At the HSE06 hybrid DFT level, the nitrogen–nitrogen complex (N(O)–N(O)) in α-quartz silicon(IV) oxide (No. 154) (charge -1, spin 1/2, about C1 symmetry, nucleus: O with 2 Si at 1.60 to 1.64 Å, 5.05 Å from the atom with the most spin) (remark: HSE06, which gave the structure, may spread the hole too far) shows a ¹⁷O HFC principal value Aii (lowest in magnitude) of -3.71 MHz, an intermediate-magnitude principal value of the ¹⁷O hyperfine tensor of -3.87 MHz, a principal component of A(¹⁷O) with the largest absolute value of -6.74 MHz and an A_iso^core(¹⁷O) of 0.61 MHz.
At the HSE06 hybrid DFT level, an indium-site vacancy in InGaZnO4 (indium gallium zinc oxide) (No. 10) (Ga and Zn ordered in rows, charge 0, spin 1/2, on the In site with 6 O at a mean 2.19 Å, about C1 symmetry, nucleus: O with 2 Ga at 1.87 to 1.91 Å and 1 Zn at 2.00 Å, 2.76 Å from the atom with the most spin) (remark: the state is in doubt) shows a ¹⁷O HFC principal value Aii (lowest in magnitude) of -0.89 MHz, an intermediate-magnitude principal value of the ¹⁷O hyperfine tensor of -1.06 MHz, a principal component of A(¹⁷O) with the largest absolute value of -10.0 MHz and an A_iso^core(¹⁷O) of 2.27 MHz.
According to HSE06 hybrid DFT, a silicon-site vacancy in hafnon (hafnium(IV) silicate) (charge -3, spin 1/2, about Cs symmetry, nucleus: O with 1 Si at 1.62 Å and 2 Hf at 2.26 Å, 2.22 Å from the atom with the most spin) (remark: this charge is never the stable one) has a ¹⁷O HFC principal value Aii (lowest in magnitude) of -66.9 MHz, an intermediate-magnitude principal value of the ¹⁷O hyperfine tensor of -67.2 MHz, a principal component of A(¹⁷O) with the largest absolute value of -107 MHz and an A_iso^core(¹⁷O) of 9.67 MHz.
At the HSE06 hybrid DFT level, the carbon–vacancy complex (C(O)–V(O)) in HfZrO4 (hafnium zirconate) (No. 7) (polar orthorhombic phase, Hf and Zr in alternate (001) planes, charge +3, spin 1/2, on the O site with 1 Hf and 2 Zr at a mean 2.11 Å and the O site with 2 Hf and 1 Zr at a mean 2.11 Å, about C1 symmetry, nucleus: O with 2 Hf at 2.08 to 2.22 Å and 2 Zr at 2.14 to 2.25 Å, 4.23 Å from the atom with the most spin) shows a ¹⁷O HFC principal value Aii (lowest in magnitude) of -5.21 MHz, an intermediate-magnitude principal value of the ¹⁷O hyperfine tensor of -5.25 MHz, a principal component of A(¹⁷O) with the largest absolute value of -15.0 MHz and an A_iso^core(¹⁷O) of 2.61 MHz.
At the HSE06 hybrid DFT level, a hafnium-site vacancy in HfO2 (hafnium dioxide) (No. 29) (charge -1, spin 1/2, about C1 symmetry, nucleus: O with 1 O at 1.32 Å and 1 Hf at 2.40 Å, part of the defect and with the most spin) (remark: the state is in doubt; the electron may be partly the host's own) shows a ¹⁷O HFC principal value Aii (lowest in magnitude) of 49.4 MHz, an intermediate-magnitude principal value of the ¹⁷O hyperfine tensor of 52.1 MHz, a principal component of A(¹⁷O) with the largest absolute value of -266 MHz and an A_iso^core(¹⁷O) of 88.2 MHz.
At the HSE06 hybrid DFT level, an iron substitutional on zirconium in monoclinic zirconium oxide (No. 14) (charge +1, spin 5/2, about C1 symmetry, nucleus: O with 1 Fe at 1.80 Å and 2 Zr at 2.17 to 2.21 Å, 1.8 Å from the atom with the most spin) shows a ¹⁷O HFC principal value Aii (lowest in magnitude) of 1.69 MHz, an intermediate-magnitude principal value of the ¹⁷O hyperfine tensor of -5.77 MHz, a principal component of A(¹⁷O) with the largest absolute value of -14.2 MHz and an A_iso^core(¹⁷O) of 3.38 MHz.
According to HSE06 hybrid DFT, a phosphorus substitutional on aluminum in sapphire (aluminium oxide) (charge +1, spin 1/2, about C3 symmetry, nucleus: O with 1 P at 1.64 Å and 3 Al at 1.94 to 2.16 Å, 1.64 Å from the atom with the most spin, mean of 3 alike) (remark: this charge is never the stable one) has a ¹⁷O HFC principal value Aii (lowest in magnitude) of -40.9 MHz, an intermediate-magnitude principal value of the ¹⁷O hyperfine tensor of -41.3 MHz, a principal component of A(¹⁷O) with the largest absolute value of -69.8 MHz and an A_iso^core(¹⁷O) of 6.33 MHz.
At the HSE06 hybrid DFT level, the nitrogen–hydrogen complex (N(O)–H(i)) in rutile tin(IV) oxide (No. 136) (charge +1, spin 1/2, about Cs symmetry, nucleus: O with 3 Sn at 2.05 to 2.09 Å, 2.9 Å from the atom with the most spin, mean of 2 alike) (remark: a lower, rearranged state exists) shows a ¹⁷O HFC principal value Aii (lowest in magnitude) of 0.17 MHz, an intermediate-magnitude principal value of the ¹⁷O hyperfine tensor of 0.55 MHz, a principal component of A(¹⁷O) with the largest absolute value of -7.93 MHz and an A_iso^core(¹⁷O) of 1.85 MHz.
According to HSE06 hybrid DFT, the aluminum–vacancy complex (Al(Zn)–V(Zn)) in wurtzite zinc monoxide (No. 186) (charge +1, spin 1, about Cs symmetry, nucleus: O with 4 Zn at 1.95 to 1.99 Å, 3.02 Å from the atom with the most spin, mean of 2 alike) has a ¹⁷O HFC principal value Aii (lowest in magnitude) of 0.90 MHz, an intermediate-magnitude principal value of the ¹⁷O hyperfine tensor of 0.93 MHz, a principal component of A(¹⁷O) with the largest absolute value of -8.55 MHz and an A_iso^core(¹⁷O) of 2.63 MHz.
At the HSE06 hybrid DFT level, interstitial H in rutile TiO2 (P42/mnm) (charge 0, spin 1/2, about C1 symmetry, nucleus: O with 3 Ti at 1.88 to 1.98 Å, 1.98 Å from the atom with the most spin) shows a ¹⁷O HFC principal value Aii (lowest in magnitude) of -0.25 MHz, an intermediate-magnitude principal value of the ¹⁷O hyperfine tensor of 9.56 MHz, a principal component of A(¹⁷O) with the largest absolute value of 11.9 MHz and an A_iso^core(¹⁷O) of -1.28 MHz.
According to HSE06 hybrid DFT, the vacancy–hydrogen complex (V(O)–H(i)) in hexagonal germanium oxide (charge 0, spin 1/2, about C1 symmetry, nucleus: O with 1 H at 0.98 Å and 2 Ge at 1.80 to 2.17 Å, 3.75 Å from the atom with the most spin) (remark: this charge is never the stable one) has a ¹⁷O HFC principal value Aii (lowest in magnitude) of -36.7 MHz, an intermediate-magnitude principal value of the ¹⁷O hyperfine tensor of -36.9 MHz, a principal component of A(¹⁷O) with the largest absolute value of -44.4 MHz and an A_iso^core(¹⁷O) of 1.20 MHz.
At the HSE06 hybrid DFT level, C on O's site next to a vacancy of O in bixbyite In2O3 (Ia-3) (charge +1, spin 1/2, about C1 symmetry, nucleus: O with 4 In at 2.15 to 2.30 Å, 2.95 Å from the atom with the most spin) (remark: this charge is never the stable one) shows a ¹⁷O HFC principal value Aii (lowest in magnitude) of -16.5 MHz, an intermediate-magnitude principal value of the ¹⁷O hyperfine tensor of -17.5 MHz, a principal component of A(¹⁷O) with the largest absolute value of -42.5 MHz and an A_iso^core(¹⁷O) of 6.50 MHz.